Formula	Space group	Method	Result
CsAcSe₂	R3̄m	r2SCAN+rVV10	average QTAIM atomic volume of Cs 40.2 Å³; average QTAIM atomic volume of Ac 26.4 Å³; average QTAIM atomic volume of Se 42.9 Å³
CsBiO₃	R3̄	r2SCAN	average QTAIM atomic volume of Cs 33.6 Å³; average QTAIM atomic volume of Bi 13.8 Å³; average QTAIM atomic volume of O 16.9 Å³
Ag2TiGeO5	Cmc21	r2SCAN	average QTAIM atomic volume of Ag 18.1 Å³; average QTAIM atomic volume of Ti 7.0 Å³; average QTAIM atomic volume of Ge 6.9 Å³; average QTAIM atomic volume of O 12.5 Å³
Sc₃Mg₂Pd	Cmmm	r2SCAN	average QTAIM atomic volume of Sc 15.2 Å³; average QTAIM atomic volume of Mg 22.2 Å³; average QTAIM atomic volume of Pd 38.4 Å³
V₂Ni₂Pd	P4/mbm	r2SCAN	average QTAIM atomic volume of V 9.8 Å³; average QTAIM atomic volume of Ni 12.9 Å³; average QTAIM atomic volume of Pd 17.3 Å³
KRuCl₄	P1̄	r2SCAN+rVV10	average QTAIM atomic volume of K 21.4 Å³; average QTAIM atomic volume of Ru 13.3 Å³; average QTAIM atomic volume of Cl 27.7 Å³
SrZr3N4	R-3m	r2SCAN	average QTAIM atomic volume of Sr 15.9 Å³; average QTAIM atomic volume of Zr 11.4 Å³; average QTAIM atomic volume of N 13.9 Å³
Hf₇N₈	P1̄	r2SCAN	average QTAIM atomic volume of Hf 10.9 Å³; average QTAIM atomic volume of N 13.3 Å³
SnBiSb₂	R3̄m	r2SCAN+rVV10	average QTAIM atomic volume of Sn 25.8 Å³; average QTAIM atomic volume of Bi 29.9 Å³; average QTAIM atomic volume of Sb 32.0 Å³
Ba₂GaSiP	P2₁/m	r2SCAN+rVV10	average QTAIM atomic volume of Ba 30.3 Å³; average QTAIM atomic volume of Ga 22.9 Å³; average QTAIM atomic volume of Si 40.9 Å³; average QTAIM atomic volume of P 33.9 Å³
Ca₃Ni₂Sn₂	Pbcm	r2SCAN	average QTAIM atomic volume of Ca 15.2 Å³; average QTAIM atomic volume of Ni 21.6 Å³; average QTAIM atomic volume of Sn 37.0 Å³
Zn₂CrF₆	P2₁/c	r2SCAN+U	average QTAIM atomic volume of Zn 8.9 Å³; average QTAIM atomic volume of Cr 10.6 Å³; average QTAIM atomic volume of F 14.1 Å³
SrMg₂P₂	P3̄m1	r2SCAN	average QTAIM atomic volume of Sr 19.4 Å³; average QTAIM atomic volume of Mg 6.6 Å³; average QTAIM atomic volume of P 41.8 Å³
AgVF6	C2/m	r2SCAN	average QTAIM atomic volume of Ag 19.1 Å³; average QTAIM atomic volume of V 5.8 Å³; average QTAIM atomic volume of F 14.8 Å³
Li₄AgCu₃F₁₂	Im3̄	r2SCAN+U	average QTAIM atomic volume of Li 2.7 Å³; average QTAIM atomic volume of Ag 15.8 Å³; average QTAIM atomic volume of Cu 9.5 Å³; average QTAIM atomic volume of F 12.0 Å³
MgAu6In	Amm2	r2SCAN	average QTAIM atomic volume of Mg 5.7 Å³; average QTAIM atomic volume of Au 20.4 Å³; average QTAIM atomic volume of In 14.8 Å³
Sc₂PdAl	P4/mmm	r2SCAN	average QTAIM atomic volume of Sc 11.7 Å³; average QTAIM atomic volume of Pd 26.0 Å³; average QTAIM atomic volume of Al 25.1 Å³
PtCu2Zn4	I4/mmm	r2SCAN	average QTAIM atomic volume of Pt 19.4 Å³; average QTAIM atomic volume of Cu 13.9 Å³; average QTAIM atomic volume of Zn 13.6 Å³
Sc₂Mg₃Zn₃	Pm	r2SCAN	average QTAIM atomic volume of Sc 13.6 Å³; average QTAIM atomic volume of Mg 8.8 Å³; average QTAIM atomic volume of Zn 32.5 Å³
Gd₇O₁₂	R3̄	r2SCAN	average QTAIM atomic volume of Gd 14.5 Å³; average QTAIM atomic volume of O 14.8 Å³
Ba₄Nb₂O₉	P3̄m1	r2SCAN	average QTAIM atomic volume of Ba 24.9 Å³; average QTAIM atomic volume of Nb 9.2 Å³; average QTAIM atomic volume of O 15.2 Å³
Se	Cc	r2SCAN+rVV10	average QTAIM atomic volume of Se 32.0 Å³
Al2C	P63/mmc	r2SCAN	average QTAIM atomic volume of Al 7.5 Å³; average QTAIM atomic volume of C 19.8 Å³
Ba₃GeP₄	Pnma	r2SCAN+rVV10	average QTAIM atomic volume of Ba 27.7 Å³; average QTAIM atomic volume of Ge 17.4 Å³; average QTAIM atomic volume of P 30.6 Å³
CaLaC₄	C2/m	r2SCAN	average QTAIM atomic volume of Ca 13.1 Å³; average QTAIM atomic volume of La 20.4 Å³; average QTAIM atomic volume of C 16.3 Å³
ScZr₃In₄	P4/mmm	r2SCAN	average QTAIM atomic volume of Sc 13.9 Å³; average QTAIM atomic volume of Zr 18.5 Å³; average QTAIM atomic volume of In 26.7 Å³
C₂₃H₂₇N₃O₃S	P1	r2SCAN+rVV10	average QTAIM atomic volume of C 10.3 Å³; average QTAIM atomic volume of H 6.0 Å³; average QTAIM atomic volume of O 18.3 Å³; average QTAIM atomic volume of N 12.9 Å³; average QTAIM atomic volume of S 5.0 Å³
Zr₂In₃	P4/m	r2SCAN	average QTAIM atomic volume of Zr 18.2 Å³; average QTAIM atomic volume of In 24.8 Å³
BaAgIn	C2/m	r2SCAN	average QTAIM atomic volume of Ba 29.6 Å³; average QTAIM atomic volume of Ag 29.9 Å³; average QTAIM atomic volume of In 32.0 Å³
Zr₆RhN	P1̄	r2SCAN	average QTAIM atomic volume of Zr 19.0 Å³; average QTAIM atomic volume of Rh 29.6 Å³; average QTAIM atomic volume of N 11.9 Å³
MgNb₄VO₁₂	P1	r2SCAN+U	average QTAIM atomic volume of Mg 4.7 Å³; average QTAIM atomic volume of Nb 9.3 Å³; average QTAIM atomic volume of V 9.5 Å³; average QTAIM atomic volume of O 14.1 Å³
skutterudite Co2Ge3S3	R-3	r2SCAN	average QTAIM atomic volume of Co 11.2 Å³; average QTAIM atomic volume of Ge 15.8 Å³; average QTAIM atomic volume of S 19.3 Å³